First-principles data

When the product complex of the gas-phase ligand exchange Nb(CH3)3Cl2 + Al(CH3)3 → Nb(CH3)4Cl + Al(CH3)2Cl (singlet) is calculated with ωB97X-D3(BJ), the Al-Cl internuclear distance for the bond formed in going from reactants to products is 2.27 Å and the Mayer bond order (MBO) of the Al–Cl bond created during the reaction is 0.63.
When an O atom (bonded to 1 In, 1 Ga and 1 Zn at 1.86 to 2.10 Å) in amorphous InGaZnO4 of low density (5.53 g/cm³) (defect-free, quenched sample 8) is calculated with r2SCAN (remark: such values missed their lab check; a learned potential made the glass), the ¹⁷O quadrupolar coupling constant C_Q is 4.34 MHz and the electric field gradient asymmetry parameter is 0.02.
We ran r2SCAN on S solute atom in the [001]-tilt Σ5 (310) symmetric grain boundary of bcc Mo (solute on the roomiest Mo site, 0.78 nm² of boundary per solute atom) (remark: this method missed its lab check) and found that its segregation energy ΔE_seg from a bulk Mo substitutional site (negative if bound) is -1.58 eV.
When a free-standing 1.52 nm diameter [110] nanowire of Au (Fm-3m) (30 atoms per repeat, 300 K, current along the wire) is calculated with RPBE on rescaled r2SCAN geometries (remark: not checked against measurements), the ballistic conductance at E − EF = -0.2 eV is 21.6 G₀, the ballistic conductance at E − EF = -0.1 eV is 22.1 G₀, the ballistic conductance at E − EF = +0.1 eV is 22.5 G₀ and the ballistic conductance at E − EF = +0.2 eV is 22.0 G₀.
When an Au substitutional adjacent to a N substitutional (Au_Si–N_Si) in diamond cubic silicon (Fd-3m, #227) (charge +1, spin 1/2, about C1 symmetry, nucleus: Au with 3 Si at 2.42 to 2.44 Å, part of the defect, 2.42 Å from the atom with the most spin) is calculated with r2SCAN on HSE06 geometries, the N↑ − N↓ in the atom's Voronoi cell is 0.177 electrons.
When an additional H atom in a-Ta36Si14N50 (in one cell, at the highest saddle of the easiest endless path, with nearby atoms N 1.24, N 1.44, Ta 2.02 Å away) is calculated with r2SCAN (remark: a learned potential made the glass), the imaginary vibrational frequency of H in the fixed host (lowest of three modes) is 1255 cm⁻¹, the intermediate of the three vibrational eigenfrequencies of the H atom in a static host is 1018 cm⁻¹ and the vibrational frequency ν_max of H (highest of 3 modes, fixed host) is 1514 cm⁻¹.
We ran ωB97M-V//ωB97X-D3(BJ) on the gas-phase dissociative electron attachment e⁻ + iPrNH2 → (CH3)2CNH2⁻ + H (parent molecule: isopropylamine) (remark: not checked against measurements) and found that its 0 K thermochemical threshold energy is 4.12 eV.
We ran harmonic transition-state theory on RPBE//rev-vdW-DF2 on the reaction Al(C2H5)3* + ScCp2Cl* → Al(C2H5)3Cl* + ScCp2* on Al/Sc-terminated Al3Sc(111) and found that its log10 of the forward rate constant in site⁻¹ s⁻¹ at 200 °C and unit coverages is 4.4, its log10 of the forward rate constant in site⁻¹ s⁻¹ at 300 °C and unit coverages is 6.0, its log10 of the forward rate constant in site⁻¹ s⁻¹ at 400 °C and unit coverages is 7.0 and its log10 of the backward rate constant in site⁻¹ s⁻¹ at 300 °C and unit coverages is 11.2.
We ran r2SCAN on an In atom (bonded to 5 O and 1 H; to 5 O without the defect; 1.90 Å from the defect) at interstitial H (charge -1; as H on metal; nearest metals Zn at 1.8 Å, In at 1.9 Å, In at 2.8 Å, Zn at 3.1 Å and Ga at 3.3 Å) in amorphous indium gallium zinc oxide with an atomic ratio of In:Ga:Zn = 3:1:2 (remark: not checked against measurements; a learned potential made the glass; usually not the lowest form at this charge; without the cell's charged background, about 0.2 eV higher per unit of positive charge; with the core hole its sign may differ) and found that its initial-state ΔBE(In 1s) vs. the In mean in the defect-free film is -0.22 eV and its In 1s binding energy shift in the initial-state approximation, relative to the same atom without the defect is -0.47 eV.
We ran r2SCAN with a full core hole on an O atom (neighbours Ga at 1.93 Å (which has 4 O), In at 2.08 Å (5 O), In at 2.22 Å (6 O), In at 2.32 Å (6 O); 2.05 Å from the defect) at an O vacancy (charge +2; the missing O was bonded to 4 In; nearest metals In at 2.1 Å, In at 2.2 Å, In at 2.5 Å, In at 2.7 Å and Ga at 3.7 Å) in amorphous ternary oxide containing indium and gallium in a mole ratio of 1 to 1 (1 eV smearing, energy calibration from the experimental ZnO peak position) (remark: such values missed their lab check; a learned potential made the glass) and found that its E_onset (O K-edge, σ = 0.25 Mb) is 532.20 eV, its spectral centroid Ec of the oxygen K-edge absorption in the range 528 to 548 eV is 538.43 eV, its O K-edge XANES peak energy (peak 1 of 3) is 534.3 eV, its O K-edge absorption peak energy (2nd of 3 peaks) is 537.4 eV and its energy position of peak 3 of 3 in the O K-edge absorption spectrum is 545.5 eV.
When an In atom (bonded to 5 O; 3.76 Å from the defect) at an O vacancy (charge +2; the missing O was bonded to 4 In; nearest metals In at 2.1 Å, In at 2.3 Å, In at 2.3 Å, In at 2.6 Å and Zn at 3.0 Å) in amorphous ternary oxide containing indium and zinc in a mole ratio of 1 to 1 is calculated with LAK on r2SCAN geometries (remark: such values missed their lab check, which had only other elements; a learned potential made the glass), the quadrupole coupling constant C_Q of ¹¹⁵In is -193 MHz.
When the elementary step C2H2* + O* → CHC* + OH* on Ru(0001) is calculated with optB88-vdW//rev-vdW-DF2 (remark: the same calculation in rev-vdW-DF2 missed its lab check), the activation barrier with respect to the separately adsorbed reactants is 1.88 eV.
When the gas-phase dissociation InMe3(SMe2)⁺ → InMe2(SMe2)⁺ + CH3 is calculated with ωB97M-V//ωB97X-D3(BJ) (remark: not checked against measurements), the E_diss at 0 K is 0.42 eV.
We ran scalar-relativistic ωB97M-V on a free pair of neutral zirconium atoms (spin-polarized (unrestricted), lowest state found) (remark: unlike r2SCAN's) and found that its net number of unpaired electrons at 1.8 Å is 2.
When CHOH on Si-terminated tetragonal WSi2(112) is calculated with rev-vdW-DF2 (remark: the surface itself rearranges), the net adsorbate charge (Bader partitioning of the electron density) is -1.07 e, the work function change upon adsorption at one adsorbate per 1.24 nm² is 0.03 eV and the highest-frequency harmonic mode of the adsorbate is 3436 cm⁻¹.
When a substrate-free brookite-type TiO2 film ((111) orientation, 2 cation layers) (indexed with a = 9.2 Å, b = 5.4 Å, c = 5.1 Å, no adsorbates) is calculated with PBEsol on r2SCAN+rVV10 geometries (remark: not checked against measurements; these methods wrongly put other TiO2 phases below rutile), the energy relative to bulk rutile (P42/mnm) is 467.8 meV per cation and the energy of the parent bulk crystal relative to bulk rutile (P42/mnm) is -41.9 meV per cation.
We ran HSE06 on B at the Mg position (B_Mg) in magnesium oxide (MgO) (Fm-3m, #225) (q = 0, 1 unpaired e⁻, off-site B) and found that its d(B–O) for the 3 closest O neighboring B or its starting site is 1.54 Å, its k_stretch(B–O) for the 3 nearest O neighbouring B or its starting site is 7.1 eV/Å², its boron–oxygen separation for the 4th to 6th nearest O atoms in the combined coordination environment of B and its original site is 2.74 Å and its radial force constant for the 4th to 6th shortest B–O contacts (counting O atoms neighbouring B or its unrelaxed site) is -0.1 eV/Å².
When the aqueous cleavage of the Ge-Ge bond of Ge(GeH3)2F-GeH3 (a cluster model of germanium) by water (3 further explicit waters, in pure water, an alternative to the lowest path found, direct path with no adduct) is calculated with LC-ωPBE-D3(BJ)/SMD//B3LYP-D4 (remark: this method missed its lab check; ωB97M-V's barriers for Ge and SiGe are far above those from measured etch rates), the maximum Gibbs energy rise from the reactants or any minimum to a later transition state at 25 °C is 164.9 kJ mol⁻¹.
We ran PBE0-D3(BJ) on the gas-phase reaction B(SiMe3)3 → B(SiMe3)2 + SiMe3 and found that its r(B-Si), leaving ligand, reactant geometry is 2.011 Å, its Σ(Wiberg-Mayer bond orders) to the leaving ligand is 0.94, its inverse compliance constant of the breaking bond is 196 N/m, its atoms-in-molecules (AIM) charge on the leaving ligand in the reactant is 0.58 e and its ΔE_elec for dissociation into unrelaxed fragments is 367 kJ mol⁻¹.
We ran LAK on r2SCAN geometries on an O atom (bonded to 2 Ga and 1 Zn; 3.68 Å from the defect) at interstitial H (charge -1; as H on metal; nearest metals Ga at 1.6 Å, In at 2.5 Å, Zn at 3.3 Å, Zn at 3.3 Å and In at 3.3 Å) in amorphous indium gallium zinc oxide with an atomic ratio of In:Ga:Zn = 2:2:1 (remark: such values missed their lab check; a learned potential made the glass; usually not the lowest form at this charge) and found that its ¹⁷O quadrupolar coupling constant C_Q is 4.79 MHz.
We ran B2GP-PLYP-D3(BJ)//ωB97X-D3(BJ) on gaseous TaCl2Br2⁻ (triplet, anion of: dibromodichlorotantalum) (remark: the singlet is spin-contaminated, so the true gap is probably about twice this) and found that its S–T gap E_singlet − E_triplet (without ZPVE) is 0.27 eV.
When an O atom (neighbours Ga at 1.85 Å (which has 4 O), In at 2.06 Å (4 O), In at 2.14 Å (5 O); 2.52 Å from the defect) at an O vacancy (charge 0; the missing O was bonded to 4 In; nearest metals In at 1.8 Å, In at 2.2 Å, In at 2.3 Å, In at 2.5 Å and In at 3.7 Å) in amorphous indium gallium zinc oxide with an atomic ratio of In:Ga:Zn = 5:1:3 is calculated with LAK on r2SCAN geometries (remark: such values missed their lab check; a learned potential made the glass), the ¹⁷O quadrupolar coupling constant C_Q is 5.84 MHz and the electric field gradient asymmetry parameter is 0.33.
When the reaction BuCHCH2 → C6H11* + H* (by C-H scission, with the H going to the surface's N; BuCHCH2 = 1-hexene) on TiN (100), bare (A = 1.16 nm² per cell) is calculated with optB88-vdW//r2SCAN+rVV10 (remark: r2SCAN+rVV10 missed its lab check on barriers), the transition-state level, with the zero of energy at the separated reactants is 0.37 eV.
When the Si(SiH3)3–Cl + NH3 reaction in water (Si–Cl cleavage, cluster model of Si following a halogen etch) (associative pathway, 3 additional explicit waters, etchant concentration 1 mol/L) is calculated with ωB97M-V/SMD//B3LYP-D4 (remark: this method missed its lab check; no saddle was found, so a constrained structure stands in for it), the ΔG_TS2 relative to the free reactants (Si-Cl breaking, T = 25 °C) is 46.8 kJ mol⁻¹.